Simulation summary

monoclinic Mn₆S₄SeTe (Cm, #8), +1% uniaxial strain along [001] by PBEsol (remark: not the ground state) -> density of states within about 0.4 eV of the Fermi level 0.624 states/eV per atom, spin polarisation near the Fermi level -21.89 %, largest spin moment on one atom 4.192 μB, energy relative to the unstrained cell 0.240 meV/atom, uniaxial stress, positive in tension 0.389 GPa